Computed values

## InMnS3Y in Pnma
r²SCAN results
me*[010]: 0.62 m_0
electron effective mass along the c axis: 1.2 m_0
effective mass of electrons along the crystallographic a axis: 2.1 m_0

## CaNi2Fe(PO4)3 in Imma
r2SCAN+U results
effective mass of electrons along the crystallographic a axis: 22 m_0
electron effective mass along the c axis: 36 m_0

## MgTa2(P2O7)3 in P21/c
r²SCAN results
me*[010]: 3.5 m_0
conduction-band effective mass at 12° from the normal to the (001) plane: 8.2 m_0
electron effective mass at 12° from the a axis: 32 m_0

## Rb2FeP2O6 in C2/m
r2SCAN+U results
effective mass of electrons along the crystallographic a axis: 7.3 m_0
me*[010]: 14 m_0

## H4IrMgNa in P21/m
r²SCAN results
electron effective mass at 17° from the normal to the bc plane: 0.51 m_0
me*[010]: 0.55 m_0
electron effective mass me* at 17° from c: 0.77 m_0

## Cl12MnV5 in C2/m
r2SCAN+U+rVV10 results
effective mass of electrons along the crystallographic a axis: 2.7 m_0
me*[010]: 5.3 m_0

## C15H19NO2S in P-1
r2SCAN+rVV10 results
electron effective mass at 6° from the a axis: 7.7 m_0
me* at 11° from the (010) plane normal: 22 m_0

## SrAg2HgBr6 in R3
r2SCAN+rVV10 results
mn* parallel to the (001) plane: 0.36 m_0
electron effective mass along the c axis: 0.45 m_0

## C11H12O2S2 in P21
r2SCAN+rVV10 results
electron effective mass at 2° from the normal to the bc plane: 2.2 m_0
me*[010]: 3.1 m_0
electron effective mass me* at 2° from c: 15 m_0

## lisitsynite (BKO6Si2)
r²SCAN results
effective mass of electrons along the crystallographic a axis: 0.53 m_0
me*[010]: 0.53 m_0
electron effective mass along the c axis: 0.54 m_0

## Ca2HgBr6 in C2/m
r2SCAN+rVV10 results
me*[010]: 0.40 m_0
electron effective mass at 16° from the a axis: 0.47 m_0
conduction-band effective mass at 16° from the normal to the (001) plane: 0.56 m_0

## Sb(CH3)(N3)2 in P-1
r2SCAN+rVV10 results
conduction-band effective mass at 16° from the normal to the (001) plane: 1.9 m_0
me* at 16° from [1−10]: 2.8 m_0
me* at 8° from [110]: 8.4 m_0